| Formula | Symmetry | Functional | Result |
|---|---|---|---|
| monoclinic WNi4Rh | C2/m | DFT-r2SCAN | plasma frequency ωp 3.75 eV; root-mean-square Fermi velocity 2.60 ×10⁵ m/s; ρλ 10.0 ×10⁻¹⁶ Ω m²; plasma frequency along the direction where it is lowest 3.38 eV; maximum plasma frequency 4.10 eV; ρ0λ along the best axis 8.49 ×10⁻¹⁶ Ω m² |
| tetragonal YPd2P2 | I4/mmm | DFT-r2SCAN | plasma frequency ωp 4.48 eV; root-mean-square Fermi velocity 7.31 ×10⁵ m/s; ρλ 18.1 ×10⁻¹⁶ Ω m²; plasma frequency along the direction where it is lowest 4.27 eV; maximum plasma frequency 4.87 eV; ρ0λ along the best axis 16.3 ×10⁻¹⁶ Ω m² |
| tetragonal TaNb4Sb4 | I4/m | DFT-r2SCAN | plasma frequency ωp 2.57 eV; root-mean-square Fermi velocity 3.46 ×10⁵ m/s; ρλ 27.8 ×10⁻¹⁶ Ω m²; plasma frequency along the direction where it is lowest 2.35 eV; maximum plasma frequency 2.95 eV; ρ0λ along the best axis 20.8 ×10⁻¹⁶ Ω m² |
| Ba8Rh3Ag2 | C2/m | DFT-r2SCAN | plasma frequency ωp 1.78 eV; root-mean-square Fermi velocity 3.02 ×10⁵ m/s; ρλ 52.7 ×10⁻¹⁶ Ω m²; plasma frequency along the direction where it is lowest 1.61 eV; maximum plasma frequency 1.94 eV; ρ0λ along the best axis 44.4 ×10⁻¹⁶ Ω m² |
| cubic Sr2NiAsO6 | Fm-3m | r2SCAN+U | plasma frequency ωp 1.37 eV; root-mean-square Fermi velocity 1.02 ×10⁵ m/s; ρλ 31.4 ×10⁻¹⁶ Ω m²; current spin polarization -100 % |
| monoclinic SrBiSb | P21/m | r2SCAN+rVV10 | plasma frequency ωp 1.65 eV; root-mean-square Fermi velocity 4.39 ×10⁵ m/s; ρλ 86.9 ×10⁻¹⁶ Ω m²; plasma frequency along the direction where it is lowest 0.82 eV; maximum plasma frequency 1.99 eV; ρ0λ along the best axis 62.4 ×10⁻¹⁶ Ω m² |
| orthorhombic KGdAuSe3 | Cmcm | r2SCAN+rVV10 | plasma frequency ωp 1.83 eV; root-mean-square Fermi velocity 2.38 ×10⁵ m/s; ρλ 37.8 ×10⁻¹⁶ Ω m²; plasma frequency along the direction where it is lowest 0.84 eV; maximum plasma frequency 2.29 eV; ρ0λ along the best axis 25.8 ×10⁻¹⁶ Ω m² |
| rhombohedral Sc8P3NS4 | R-3m | DFT-r2SCAN | plasma frequency ωp 3.74 eV; root-mean-square Fermi velocity 5.20 ×10⁵ m/s; ρλ 19.4 ×10⁻¹⁶ Ω m²; plasma frequency along the direction where it is lowest 3.33 eV; maximum plasma frequency 3.93 eV; ρ0λ along the best axis 17.8 ×10⁻¹⁶ Ω m² |